Calculated properties

Task: estimate the HSE06 result for a neutral Ru vacancy (14-fold site) in Hf3Ru4Al (space group R-3m) (32-atom cell).
Answer: mean density of states in a window of roughly ±0.4 eV centred on EF 0.332 states/eV per atom

Task: estimate the optB88-vdW result for Sn5Ge4Si3 (space group Cm, #8).
Answer: mean density of states in a window of roughly ±0.4 eV centred on EF 0.151 states/eV per atom

Task: estimate the r2SCAN result for TiRu2Ge(110) surface (space group Fm-3m, #225) (film thickness 4.3 Å).
Answer: calculated Eg 0.00 eV

Q: What does PBEsol give for a Mn-on-Ni substitution (site 2 of 2) in CoPt4Ni2Cu (space group P4mm, #99) (25% Mn doping)?
A: The mean density of states in a window of roughly ±0.4 eV centred on EF is 1.110 states/eV per atom, the spin polarization near EF is -17.82 %, the total spin moment ms of the cell is 10.74 μB and the maximum site-projected spin moment is 3.229 μB.

Task: estimate the HSE06 result for a neutral Hf vacancy (next to 9 Ag and 1 Pd) in Hf2PdAg3 (space group P4mm) (24-atom cell, from the pure elements) (remark: doubtful: it includes the strain energy of another functional's geometry).
Answer: formation energy E_f 1.29 eV

Q: What does LDA give for CaRhZn2 (space group Cmcm)?
A: The volume is 17.0 Å3/atom.

Q: What does HSE06 give for a Lu-on-Mo substitution (site 1 of 2) in MoN (space group P63/mmc, #194) (6.25% Lu doping)?
A: The mean density of states in a window of roughly ±0.4 eV centred on EF is 0.292 states/eV per atom.

Task: estimate the r2SCAN result for ordered ZrIrSi0.75Ge0.25 (space group Pm, #6).
Answer: bulk modulus K 210 GPa

Q: What does r2SCAN give for GaLuO3 (space group Cmcm)?
A: The volume is 10.5 Å3/atom.

Task: estimate the PBEsol result for TiNb2Mo(110) surface (space group Fm-3m, #225) (film thickness 4.5 Å).
Answer: γ_surf 2.35 J/m²

Task: estimate the HISS result for a sheet of HfZrS4 (space group C2/m) (1 layer).
Answer: electron affinity (EA) 5.03 eV

Task: estimate the optB88-vdW result for W2TiMoTe8 (space group Pmm2, #25).
Answer: mean density of states in a window of roughly ±0.4 eV centred on EF 0.450 states/eV per atom

Q: What does HSE06 give for ordered PtGe0.5Sn0.5(100) surface (space group Pmmn, #59) (film thickness 7.9 Å)?
A: The calculated Eg is 0.00 eV.

Task: estimate the MS-B86bl result for the (100) surface of LaNi2SnP (space group P4/nmm) (10.6 Å film).
Answer: work function Φ 3.61 eV

Task: estimate the optB86b-vdW result for hcp Ca(0001) surface (space group P63/mmc, #194) (film thickness 12.8 Å) (remark: doubtful: it includes the strain energy of another functional's geometry).
Answer: γ_surf 0.53 J/m²

Q: What does r2SCAN give for a neutral O vacancy (next to 1 Hf and 2 Ti) in Hf2TiGeO8 (space group Pmmm, #47) (36-atom host supercell, chemical potentials taken from the elemental phases) (remark: doubtful)?
A: The formation energy E_f is 5.75 eV.

Task: estimate the LDA result for a neutral In vacancy (site 3 of 3) in ordered In0.5Al0.5N (space group Cm, #8) (cell size N_atoms = 32) (remark: doubtful).
Answer: calculated largest Eg near the Fermi energy 0.230 eV
In experiments on In0.5Al0.5N (alloy, wurtzite, P63mc), the optical gap is 2.56 eV (film, sputtered on sapphire, degenerate n-type 10^20-10^21 cm-3, Burstein-Moss shifted).

Task: estimate the PET-OMat-S (machine-learned potential) result for Zr3WN6 (space group Cmc21, #36).
Answer: enthalpy of formation -1.27 eV/atom

Task: estimate the PBEsol result for RbKCaH4(100) surface (space group I4mm, #107) (film thickness 8.8 Å).
Answer: electron affinity (EA) 0.90 eV

Task: estimate the HSE06 result for Zn3S2Se(110) surface (space group Cmc21, #36) (film thickness 7.6 Å).
Answer: electron affinity (EA) 3.19 eV

Task: estimate the r2SCAN result for a neutral vanadium vacancy in HfVMn4 (space group F-43m, #216) (cell size N_atoms = 24) (remark: doubtful).
Answer: mean radial displacement of the defect's first coordination shell (positive outward) 0.070 Å and maximum atomic displacement in the host lattice 0.144 Å

Task: estimate the PBEsol result for a neutral Nb vacancy in NbMoCo4 (space group P-6m2) (36-atom cell, from the pure elements) (remark: doubtful: the cells may be in different spin or electronic states, so their differences needn't come from the stated change).
Answer: formation energy E_f 3.56 eV

Task: estimate the r2SCAN result for ordered Sc0.25In0.5Ga0.25N(010) surface (space group Cm, #8) (film thickness 6.4 Å).
Answer: electron affinity (EA) 4.23 eV

Task: estimate the PBEsol+DMFT result for In substituting for Fe in LiSr2Fe2N3 (space group C2/c) (1 in 8).
Answer: largest screened d-shell local moment in the paramagnetic phase 3.457 μB and largest instantaneous d-shell magnetic moment 3.582 μB

Task: estimate the HSEsol result for the (110) surface of IrRhCoAl3 (space group P4mm) (8.3 Å film).
Answer: magnetic moment 0.15 μB per atom

Task: estimate the MS-B86bl result for TiAgAl2 (space group P4mm, #99).
Answer: mean density of states in a window of roughly ±0.2 eV centred on EF 0.519 states/eV per atom and ⟨vF⟩ 4.091 10⁵ m/s

Q: What does HSE06 give for CdHg2Te3 (space group Cmc21, #36)?
A: The volume is 35.4 Å3/atom.

Task: estimate the HSE06+D3 result for a sheet of Sn2TeS6 (space group P-31m) (2 layers).
Answer: energy of cleavage 0.22 J/m²

Task: estimate the r2SCAN result for the (001) surface of Sr2ZnO3 (space group C2/c) (5.9 Å film).
Answer: ionization potential 4.49 eV

Task: estimate the r2SCAN+D4 result for Ga4N2PAs(010) surface (space group Cm, #8) (film thickness 3.5 Å).
Answer: ionization potential 5.62 eV

Q: What does BLYP give for MoSi2-type Au2Al?
A: The mean density of states in a window of roughly ±0.4 eV centred on EF is 0.232 states/eV per atom.

Task: estimate the r2SCAN+D3(BJ) result for Ge substituting for P in SrHfP2O8 (space group C2/m) (1 in 6).
Answer: energy of substitution 5.23 eV